At the PBEsol level, a neutral Cu-site vacancy (site 1 of 4) in Cu9AuPt2 in P4/mmm, No. 123 (48-atom simulation cell, with respect to the elemental phases) shows an E_form of 0.95 eV.

At the LDA level, a neutral Sb-on-Y antisite (next to 3 As and 3 Te) in Y8SbAs3Te4 in R-3m (32-atom cell, from the pure elements) (remark: doubtful: it includes the strain energy of another functional's geometry) shows an E_form of 3.43 eV.